r²SCAN predicts that Ti3NbC4 (Cmmm) has an elastic constant C11 of 548 GPa, an elastic constant C12 of 132 GPa, an elastic constant C13 of 144 GPa, an elastic constant C22 of 573 GPa, an elastic constant C23 of 131 GPa and an elastic constant C33 of 554 GPa.
r²SCAN gives BiRhSbO6 (P-31c) an elastic constant C11 of 252 GPa, an elastic constant C12 of 118 GPa, an elastic constant C13 of 82.1 GPa, an elastic constant C33 of 132 GPa, an elastic constant C44 of 72.5 GPa and an elastic constant C15 of 20.3 GPa.